Calculations on the surface reaction Al(CH3)2* + RhF6* ⟶ Al(CH3)2F* + RhF5* on the Al/Rh-terminated RhAl(110) slab with r2SCAN+rVV10//rev-vdW-DF2 (remark: the same calculation in rev-vdW-DF2 missed its lab check; only an estimate, as no saddle converged; the top lies below the separated reactants or products) yield an activation barrier from the separately adsorbed reactants of -1.47 eV.